DFT results

Calculations on a S–Sn defect pair (SO–SnHf) in monoclinic hafnia with HSE06 (remark: S_O–Sn_Hf(+8) has rearranged away from the named sites; the host may rearrange around S_O–Sn_Hf(+8); S_O–Sn_Hf(+8) may not be converged; a level of S_O–Sn_Hf may be missing) yield a metastable (8+/7+) thermodynamic transition level above the valence band edge of 3.12 eV and a metastable (8+/7+) thermodynamic transition level below the conduction band edge of 2.57 eV.